Calculated properties

Ge impurity in strained Si(001) under As (ε = +3.5%, Δμ_As = −0.32 eV) by r2SCAN → surface free energy γ_s 0.873 J/m^2, surface-clearing potential -0.881 eV, surface stress (mean) 2.00 N/m, absolute chemical potential offset from the nearest phase boundary 0.48 eV